Relaxed structures from a DFT study of a free-standing (100) film of 6 cation layers cut from rutile (P42/mnm) SnO2; 2×1 cell, with 1 × (O added as a peroxide) on each face per 30 Å² cell

They can include metastable forms, forms that only their symmetry keeps from distorting, and reference structures, such as a clean host or a free molecule. Many lattices were held, and may come from another functional. Learned potentials proposed many of the starting structures, and made any amorphous part.

A film (26 O and 12 Sn atoms), relaxed in r2SCAN+rVV10:
38
Lattice="6.4011 0 0 0 4.7479 0 0 0 29.2" pbc="T T F"
O 1.139 0.217 6.982
O 1.701 3.716 7.711
O 4.733 4.016 7.662
Sn 6.338 0.007 8.59
Sn 3.205 4.702 8.689
O 1.608 0.982 9.506
O 4.784 1.084 9.501
O 0.002 3.363 10.114
O 3.191 3.354 10.19
Sn 1.592 2.382 11.026
Sn 4.805 2.405 11.044
O -0.001 1.448 11.931
O 3.199 1.445 11.938
O 1.592 3.819 12.508
O 4.805 3.83 12.51
Sn 0.001 0.018 13.416
Sn 3.196 0.014 13.408
O 1.599 0.954 14.319
O 4.799 0.955 14.319
O 3.199 3.329 14.882
O 6.399 3.328 14.882
Sn 1.596 2.393 15.785
Sn 4.802 2.389 15.793
O 0.005 1.446 16.693
O 3.192 1.457 16.691
O 1.597 3.823 17.27
O 4.799 3.82 17.262
Sn 0.005 0.009 18.175
Sn 3.192 0.032 18.157
O 4.807 0.981 19.011
O 1.594 0.989 19.087
O 6.39 3.357 19.694
O 3.214 3.458 19.699
Sn 4.792 2.329 20.512
Sn 1.659 2.382 20.611
O 6.297 1.342 21.489
O 3.265 1.645 21.539
O 0.456 2.592 22.218

A film (26 O and 12 Sn atoms), relaxed in r2SCAN+rVV10:
38
Lattice="6.4011 0 0 0 4.7479 0 0 0 29.2" pbc="T T F"
O 4.369 0.175 6.982
O 4.925 3.674 7.717
O 1.555 3.99 7.657
Sn 3.161 4.724 8.587
Sn 0.028 4.671 8.685
O 4.832 0.951 9.503
O 1.607 1.052 9.499
O 3.226 3.332 10.111
O 0.015 3.324 10.187
Sn 1.628 2.375 11.041
Sn 4.816 2.353 11.022
O 0.021 1.415 11.935
O 3.224 1.418 11.928
O 1.628 3.8 12.507
O 4.816 3.789 12.505
Sn 0.019 4.734 13.404
Sn 3.225 4.736 13.413
O 1.622 0.926 14.315
O 4.823 0.924 14.316
O 0.022 3.299 14.875
O 3.222 3.3 14.884
Sn 1.619 2.359 15.789
Sn 4.826 2.363 15.782
O 0.015 1.416 16.69
O 3.229 1.426 16.687
O 1.621 3.789 17.26
O 4.825 3.792 17.268
Sn 3.229 0.001 18.153
Sn 0.015 4.726 18.173
O 1.614 0.951 19.008
O 4.827 0.959 19.084
O 0.031 3.327 19.694
O 3.207 3.428 19.697
Sn 1.629 2.298 20.509
Sn 4.761 2.351 20.607
O 0.124 1.309 21.485
O 3.156 1.61 21.533
O 5.96 2.554 22.218
